Rb3Bi2SbTe6 (C2/m, no. 12) was studied in r2SCAN+rVV10, where its absolute value of eQV_zz/h at the antimony nucleus equals 9.73 MHz and its highest-frequency Sb NQR line equals 2.92 MHz. Within r²SCAN, La4Pa3ZrN8 (R-3m, no. 166) is found to have a ΔEf of -1.76 eV/atom.